DFT results

When Cd5BeS3Se3 (P3m1, no. 156) is calculated with r2SCAN, the calculated density is 4.959 g/cm³, the mean NN distance is 2.472 Å, the lattice parameter along the a axis is 4.127 Å, the cell length c is 20.53 Å and the ⟨d⟩ from the Cd site to its 4 NNs is 2.578 Å.

When NiTe2 (P63/mmc, no. 194) is calculated with r2SCAN+rVV10, the calculated density is 7.308 g/cm³, the mean NN distance is 2.585 Å, the lattice parameter along the a axis is 3.710 Å, the cell length c is 11.97 Å and the shortest distance between nickel and a neighbouring atom is 2.585 Å. In experiments on NiTe2 (melonite, P-3m1), the density is 7.35 g/cm³ (average value).

We ran HSE06 on H4SnNI3 (R3, no. 146) and found that its calculated density is 3.400 g/cm³, its mean NN distance is 1.788 Å, its lattice parameter along the a axis is 8.327 Å, its cell length c is 12.63 Å and its average I-site bond length (first coordination sphere) is 2.668 Å.

We ran r2SCAN on Mo2P (I4/mcm, no. 140) and found that its calculated density is 8.812 g/cm³, its mean NN distance is 2.492 Å, its lattice parameter along the a axis is 5.734 Å, its cell length c is 5.110 Å and its ⟨d⟩ from the P site to its 10 NNs is 2.505 Å.

We ran r2SCAN on Ba2PbAl (R3m) and found that its calculated density is 4.671 g/cm³, its mean NN distance is 3.149 Å, its lattice parameter along the a axis is 4.716 Å, its cell length c is 28.18 Å and its ⟨d⟩ from the Pb site to its 3 NNs is 2.855 Å.

When Ti2Ta2Se7Te (Pm, no. 6) is calculated with r2SCAN+D3(BJ), the calculated density is 6.951 g/cm³, the mean NN distance is 2.580 Å, the lattice parameter along the a axis is 6.127 Å, the unit-cell edge length b is 3.527 Å, the cell length c is 12.58 Å and the β angle of the conventional unit cell is 90.07 °.

When WIrNi4 (F-43m, no. 216) (ε_biax = -0.5% in the (001) plane) is calculated with r2SCAN, the calculated density is 14.60 g/cm³, the mean NN distance is 2.433 Å, the shortest Ni–neighbor distance in the first coordination shell is 2.300 Å, the longest Ni–neighbour distance in the first coordination sphere is 2.312 Å and the out-of-plane strain ε_⊥ for the (001) orientation is 0.437 %.

When Hg2GePbP4 (I-4) is calculated with r2SCAN, the calculated density is 6.777 g/cm³, the mean NN distance is 2.435 Å, the lattice parameter along the a axis is 5.856 Å, the cell length c is 11.50 Å and the ⟨d⟩ from the Hg site to its 4 NNs is 2.566 Å.

We ran r2SCAN+D3(BJ) on TiNb2MoS8 (Imm2, no. 44) and found that its calculated density is 4.276 g/cm³, its mean NN distance is 2.436 Å, its lattice parameter along the a axis is 3.275 Å, its unit-cell edge length b is 24.24 Å, its cell length c is 5.734 Å and its ⟨d⟩ from the Ti site to its 6 NNs is 2.438 Å.

When Rh3PtCu3 (R3m, no. 160) is calculated with PBEsol, the calculated density is 12.66 g/cm³, the mean NN distance is 2.599 Å, the lattice parameter along the a axis is 2.658 Å, the cell length c is 44.65 Å and the ⟨d⟩ from the Rh site to its 12 NNs is 2.639 Å.

We ran r2SCAN on Cu2ZrTe3 (Imm2) and found that its calculated density is 5.784 g/cm³, its mean NN distance is 2.617 Å, its lattice parameter along the a axis is 4.354 Å, its unit-cell edge length b is 12.83 Å, its cell length c is 6.178 Å and its ⟨d⟩ from the Zr site to its 4 NNs is 2.778 Å.

We ran r2SCAN on Cr3FeCo4 (P21/m, no. 11) and found that its calculated density is 8.999 g/cm³, its mean NN distance is 2.403 Å, its lattice parameter along the a axis is 5.826 Å, its unit-cell edge length b is 4.876 Å, its cell length c is 5.837 Å and its β angle of the conventional unit cell is 94.98 °.

When Zr6CuGa2 (P-62m, no. 189) is calculated with r2SCAN, the calculated density is 6.849 g/cm³, the mean NN distance is 2.815 Å, the lattice parameter along the a axis is 7.818 Å, the cell length c is 3.437 Å and the average Zr-site bond length (first coordination sphere) is 3.094 Å.

When Rb3MnO4 (I-42m, no. 121) is calculated with HSE06, the calculated density is 3.685 g/cm³, the mean NN distance is 2.122 Å, the lattice parameter along the a axis is 6.798 Å, the cell length c is 7.320 Å and the ⟨d⟩ from the Rb site to its 4 NNs is 2.841 Å.

When Pb3SnS4 (C2/c, no. 15) is calculated with HSE06, the calculated density is 6.920 g/cm³, the mean NN distance is 2.934 Å, the lattice parameter along the a axis is 14.53 Å, the unit-cell edge length b is 8.385 Å, the cell length c is 7.260 Å and the β angle of the conventional unit cell is 109.5 °.

When MgZn2Te3 (P-3m1, no. 164) is calculated with r2SCAN, the calculated density is 6.082 g/cm³, the mean NN distance is 2.894 Å, the lattice parameter along the a axis is 4.098 Å, the cell length c is 20.20 Å and the ⟨d⟩ from the Te site to its 6 NNs is 2.904 Å.